Bi2MnZr4 (I4/mcm)
functional: r2SCAN
maximum local magnetic moment: 2.65 μB
magnetisation μ0M: 0.00 T
magnitude of the spin polarisation of the Fermi-level density of states: 0.00 %
energy gain of the FM state over the most stable alternative spin configuration: -25 meV per magnetic atom

Ti2NiMgO6 (R3)
functional: r2SCAN+U
maximum local magnetic moment: 1.69 μB
magnetisation μ0M: 0.00 T
energy gain of the FM state over the most stable alternative spin configuration: -1 meV per magnetic atom

In13GdSe21 (P1)
functional: r2SCAN+rVV10
remark: the magnetic order is undecided
maximum local magnetic moment: 6.98 μB
magnetisation μ0M: 0.09 T
energy gain of the FM state over the most stable alternative spin configuration: 0.0 meV per magnetic atom

Ni17Dy6Si6 (Fm-3m)
functional: r2SCAN
remark: 4f moments left out
maximum local magnetic moment: 0.52 μB
magnetisation μ0M: 0.06 T
magnitude of the spin polarisation of the Fermi-level density of states: 7 %

GaFe (Pmna)
functional: r2SCAN
maximum local magnetic moment: 2.56 μB
magnetisation μ0M: 0.00 T
magnitude of the spin polarisation of the Fermi-level density of states: 0.00 %
energy gain of the FM state over the most stable alternative spin configuration: -4 meV per magnetic atom

Tl2Ca11Co3(SeO3)16 (C2)
functional: r2SCAN+U
remark: the magnetic order is undecided
maximum local magnetic moment: 2.50 μB
magnetisation μ0M: 0.08 T
energy gain of the FM state over the most stable alternative spin configuration: 0.0 meV per magnetic atom

MnI2 (P-3m1)
functional: r2SCAN+rVV10
maximum local magnetic moment: 4.54 μB
magnetisation μ0M: 0.00 T
energy gain of the FM state over the most stable alternative spin configuration: -4 meV per magnetic atom
measured: ordered moment = 4.6 μB (hexagonal, for Mn, neutron diffraction)

Fe5VP6O24 (R3)
functional: r2SCAN+U
maximum local magnetic moment: 4.11 μB
magnetisation μ0M: 0.14 T
energy gain of the FM state over the most stable alternative spin configuration: -15 meV per magnetic atom

Fe8CuBa7As16O44 (Pm)
functional: HSE06
remark: the magnetic order is undecided
maximum local magnetic moment: 3.77 μB
magnetisation μ0M: 0.01 T
energy gain of the FM state over the most stable alternative spin configuration: -150 meV per magnetic atom

CuCaSe4O10 (P-1)
functional: r2SCAN+U+rVV10
maximum local magnetic moment: 0.69 μB
magnetisation μ0M: 0.00 T
energy gain of the FM state over the most stable alternative spin configuration: -2 meV per magnetic atom

GaAg20Co17Ge3 (P-3)
functional: r2SCAN
remark: the magnetic order is undecided
maximum local magnetic moment: 1.91 μB
magnetisation μ0M: 0.57 T
magnitude of the spin polarisation of the Fermi-level density of states: 45 %
energy gain of the FM state over the most stable alternative spin configuration: 0.0 meV per magnetic atom

Ta2Ni2Mg2O9 (P-3c1)
functional: HSE06
remark: the magnetic order is undecided
maximum local magnetic moment: 1.71 μB
magnetisation μ0M: 0.00 T
energy gain of the FM state over the most stable alternative spin configuration: 0.0 meV per magnetic atom

BiFeV (F-43m)
functional: r2SCAN
maximum local magnetic moment: 2.58 μB
magnetisation μ0M: 0.01 T
magnitude of the spin polarisation of the Fermi-level density of states: 88 %

C15 TaCo2 (Fd-3m)
functional: r2SCAN
maximum local magnetic moment: 1.52 μB
magnetisation μ0M: 0.95 T
magnitude of the spin polarisation of the Fermi-level density of states: 28 %
energy gain of the FM state over the most stable alternative spin configuration: 35 meV per magnetic atom

V3Al3O8 (R-3m)
functional: r2SCAN
maximum local magnetic moment: 1.95 μB
energy gain of the FM state over the most stable alternative spin configuration: -198.7 meV per magnetic atom

RbSr2CmSn12O16 (P3)
functional: r2SCAN
remark: the magnetic order is undecided
maximum local magnetic moment: 6.51 μB
magnetisation μ0M: 0.13 T
energy gain of the FM state over the most stable alternative spin configuration: 0.0 meV per magnetic atom

MoTi7Al16O40 (Pmm2)
functional: HSE06
remark: the magnetic order is undecided
maximum local magnetic moment: 0.99 μB
magnetisation μ0M: 0.04 T

Ni2Mg (Fd-3m)
functional: r2SCAN
maximum local magnetic moment: 0.33 μB
magnetisation μ0M: 0.18 T
magnitude of the spin polarisation of the Fermi-level density of states: 34 %
energy gain of the FM state over the most stable alternative spin configuration: 5 meV per magnetic atom

MoAlLa2O6 (P2_1/c)
functional: r2SCAN+U
maximum local magnetic moment: 1.68 μB
magnetisation μ0M: 0.00 T
energy gain of the FM state over the most stable alternative spin configuration: -4 meV per magnetic atom

FeMgO2 (Amm2)
functional: r2SCAN+U
maximum local magnetic moment: 3.27 μB
magnetisation μ0M: 0.00 T
energy gain of the FM state over the most stable alternative spin configuration: -91 meV per magnetic atom

Lu5Ge3 (I4/mcm)
functional: r2SCAN
maximum local magnetic moment: 0.05 μB
magnetisation μ0M: 0.04 T
magnitude of the spin polarisation of the Fermi-level density of states: 31 %

Sn12GdSr2RbO16 (P1)
functional: r2SCAN
remark: the magnetic order is undecided
maximum local magnetic moment: 6.87 μB
magnetisation μ0M: 0.13 T
energy gain of the FM state over the most stable alternative spin configuration: 0.0 meV per magnetic atom

Ir4Hg4O13 (F-43m)
functional: r2SCAN
maximum local magnetic moment: 0.44 μB
magnetisation μ0M: 0.00 T
magnitude of the spin polarisation of the Fermi-level density of states: 0.00 %
energy gain of the FM state over the most stable alternative spin configuration: -13 meV per magnetic atom

AlMn2CuO6 (Ibca)
functional: r2SCAN+U
maximum local magnetic moment: 3.37 μB
magnetisation μ0M: 0.72 T
energy gain of the FM state over the most stable alternative spin configuration: -34 meV per magnetic atom